DFT results

SnZnSbAs [Cc, #9]; r2SCAN+rVV10; density: 5.67 g/cm³; energy above competing phases: 12 meV/atom; cohesive energy: 2.91 eV/atom
YbBe2N2 [I4/mcm]; r2SCAN; density: 7.02 g/cm³; cohesive energy: 5.11 eV/atom
Sr6Ru3O14 [P3]; r2SCAN+rVV10; density: 5.04 g/cm³; energy above competing phases: 111 meV/atom; cohesive energy: 5.32 eV/atom
BiLu<sub>2</sub>O<sub>2</sub> [P-3m1, #164]; r2SCAN+rVV10; density: 10.86 g/cm³; energy above competing phases: 92 meV/atom; cohesive energy: 6.31 eV/atom; states at Fermi level: 0.22 per eV per atom